We ran r2SCAN meta-GGA on Ge4 Pd6 Sr1 in P-6m2, no. 187 and found that its width of the hyperbolic region is 0.00 eV and its ⟨ε2^inter⟩ (800–2500 nm) is 42.
We ran r2SCAN meta-GGA on Ag2 Ba1 La1 in Pmn21, no. 31 and found that its width of the hyperbolic region is 0.00 eV and its ⟨ε2^inter⟩ (800–2500 nm) is 37.
We ran r²SCAN+rVV10 on Ge1 Ni5 Se2 in I4/mmm, no. 139 and found that its width of the hyperbolic region is 0.00 eV and its ⟨ε2^inter⟩ (800–2500 nm) is 33.
When Cu3Zn2Ga in Cmmm is calculated with r2SCAN meta-GGA, the width of the hyperbolic region is 0.00 eV and the ⟨ε2^inter⟩ (800–2500 nm) is 9.7.
When Al2 Mg1 Pd4 Y1 in R-3m, no. 166 is calculated with r2SCAN meta-GGA, the width of the hyperbolic region is 0.00 eV and the ⟨ε2^inter⟩ (800–2500 nm) is 30.
We ran r2SCAN meta-GGA on Au2 Cu1 La2 in C2/m, no. 12 and found that its width of the hyperbolic region is 0.00 eV and its ⟨ε2^inter⟩ (800–2500 nm) is 44.
When Cr1 Rh2 V1 in P4/mmm, no. 123 is calculated with r2SCAN meta-GGA, the width of the hyperbolic region is 0.00 eV and the ⟨ε2^inter⟩ (800–2500 nm) is 66.
We ran r2SCAN meta-GGA on Ir5 Mg2 P2 Zn1 in P4/mbm, no. 127 and found that its width of the hyperbolic region is 0.00 eV and its ⟨ε2^inter⟩ (800–2500 nm) is 38.
When Co6Ge2P in P-62m is calculated with r2SCAN meta-GGA, the width of the hyperbolic region is 0.00 eV and the ⟨ε2^inter⟩ (800–2500 nm) is 39.
We ran r2SCAN meta-GGA on Au4 Mg5 Rh1 in P4/mmm, no. 123 and found that its width of the hyperbolic region is 0.00 eV and its ⟨ε2^inter⟩ (800–2500 nm) is 52.
We ran r²SCAN+rVV10 on Eu2 S4 Sn1 in Pbam, no. 55 and found that its width of the hyperbolic region is 0.00 eV and its ⟨ε2^inter⟩ (800–2500 nm) is 5.8.
We ran r2SCAN meta-GGA on Ca1 In2 Mg4 in P42/mnm, no. 136 and found that its width of the hyperbolic region is 0.00 eV and its ⟨ε2^inter⟩ (800–2500 nm) is 58.